Simulation summary

According to r2SCAN meta-GGA, Ca4RuGa in C2/c has an ε_2^inter(3 eV) of 7.8 and an ε_2^inter(5 eV) of 3.9.
According to r2SCAN meta-GGA, rhombohedral Ti2Co4GaGe (titanium cobalt gallium germanide) in R-3m, rhombohedral has an ε_2^inter(0.5 eV) of 19, an ε_2^inter(0.75 eV) of 14, an ε_2^inter(1 eV) of 13, an ε_2^inter(1.25 eV) of 14, an ε_2^inter(1.5 eV) of 9.7 and an ε_2^inter(2 eV) of 15.
At the r2SCAN meta-GGA level, Cu3AsS4 in P-43m shows an ε_2^inter(3 eV) of 6.7 and an ε_2^inter(5 eV) of 6.4.
At the r2SCAN meta-GGA level, trigonal intermetallic Pt6CuZn10 in P-31m, trigonal shows an ε_2^inter(3 eV) of 8.2 and an ε_2^inter(5 eV) of 6.5.